transition-state theory on HSE06-D3(BJ)//r2SCAN+rVV10 run on (101) face of α-cristobalite (SiO2) bearing 4.9 single silanols (≡Si–OH) per square nanometre, reaction O-Si(SiCl3)Cl2* + H2 → O-SiH(SiCl3)Cl* + HCl (co-reactant's ligand exchange; following O-H* + Si2Cl6 → O-Si(SiCl3)Cl2* + HCl; the grafted Si is bonded to one O of the surface; SiCl3 = trichlorosilyl), 1.63 nm² cell (remark: r2SCAN+rVV10 missed its lab check on barriers) finished: log10 of the gas-surface reaction rate per available site (s⁻¹) at a reactant partial pressure of 1 Torr and 100 °C = -22.6, log10 of the gas-surface reaction rate per available site (s⁻¹) at a reactant partial pressure of 1 Torr and 200 °C = -17.0, log10 of the gas-surface reaction rate per available site (s⁻¹) at a reactant partial pressure of 1 Torr and 300 °C = -13.3, log10 of the gas-surface reaction rate per available site (s⁻¹) at a reactant partial pressure of 1 Torr and 400 °C = -10.8
transition-state theory on RPBE//r2SCAN+rVV10 run on Ge(110) surface covered with adsorbed hydrogen, reaction GeH3SiH3(g) + H* → SiH3* + GeH4(g) (exchange with a surface group; the two bonds swap partners) at a surface Ge atom, 1.36 nm² cell (remark: not checked against measurements) finished: log10 of the rate in s⁻¹ per unoccupied site for gas-phase reactant at 1 Torr crossing the barrier at 300 °C = -19.0, log10 of the rate in s⁻¹ per unoccupied site for gas-phase reactant at 1 Torr crossing the barrier at 400 °C = -15.8, log10 of the rate in s⁻¹ per unoccupied site for gas-phase reactant at 1 Torr crossing the barrier at 500 °C = -13.4
transition-state theory on RPBE//r2SCAN+rVV10 run on OH-terminated Si(111) (one OH per top-layer Si), etch step (*Si)3Si(OH) + HF(g) → (*Si)2SiF(OH) + *SiH (HF breaking the Si-Si back bond), 1.15 nm² cell (remark: r2SCAN+rVV10 missed its lab check on barriers) finished: log10 of the forward rate per vacant site (s⁻¹) from the gas at a reactant partial pressure of 1 Torr and 250 °C = -10.8, log10 of the forward rate per vacant site (s⁻¹) from the gas at a reactant partial pressure of 1 Torr and 600 °C = -5.4, log10(k/s⁻¹) for barrier crossing from the adsorbed state at 25 °C = -16.4, log10(k/s⁻¹) for barrier crossing from the adsorbed state at 250 °C = -3.8, log10(k/s⁻¹) for barrier crossing from the adsorbed state at 600 °C = 3.0
transition-state theory on r2SCAN+rVV10 run on β-Si3N4(0001) at surface densities of 6.0 F nm⁻² and 6.0 NH nm⁻², etch step (*N)2SiF2 + COF2(g) → (*N)SiF3 + *N(COF) (COF2 breaking the Si-N back bond; once the site has reacted with 1 HF; the site also has a dative bond to *NH2), 1.50 nm² cell (remark: this method missed its lab check on barriers) finished: log10 of the forward rate per vacant site (s⁻¹) from the gas at a reactant partial pressure of 1 Torr and 25 °C = -17.6, log10 of the forward rate per vacant site (s⁻¹) from the gas at a reactant partial pressure of 1 Torr and 250 °C = -10.1, log10 of the forward rate per vacant site (s⁻¹) from the gas at a reactant partial pressure of 1 Torr and 600 °C = -5.9, log10(k/s⁻¹) for barrier crossing from the adsorbed state at 25 °C = -11.4, log10(k/s⁻¹) for barrier crossing from the adsorbed state at 250 °C = -2.1, log10(k/s⁻¹) for barrier crossing from the adsorbed state at 600 °C = 2.8